DFT results

wet-etch step in which aqueous OH⁻ breaks the Ga-As bond of the GaAs cluster model Ga(OH)₂(H₂O)-AsH₂, 3 further explicit waters, etchant at 1 mol/L, hydrolysis by ωB97M-V/C-PCM//B3LYP-D4 (remark: this method missed its lab check; the metal has fewer neighbors than in many solids, so may react far more easily than its film; the metal may hold too few waters; ωB97M-V's barriers on metals are below measured ones) → Gibbs energy barrier at 25 °C (largest rise from the reactants or any minimum reached first) 78.7 kJ/mol, log10 of the Eyring rate per bond in s⁻¹ (25 °C, 1 mol/L of etchant) -1.0